First-principles data

r2SCAN meta-GGA run on MgPt3O6 (magnesium platinum oxide) [Cmmm] finished: energy of formation = -1.14 eV per atom
HSE06 hybrid DFT run on YMn2GaZr2N6 [Cm] finished: energy of formation = -1.12 eV per atom